Calculations on a Si dangling bond (backed by three Si) with B in place of the Si near the interface of SiO2 on Si0.75Ge0.25(001) strained to Si (0.8 Å into the Si0.75Ge0.25 from interface 2) with HISS (remark: one site in one model; not checked against measurements) yield a passivation reaction energy (negative if exothermic) exchanging atoms with α-rhombohedral B and Si (Fermi level at mid-gap of Si0.75Ge0.25) of 0.92 eV.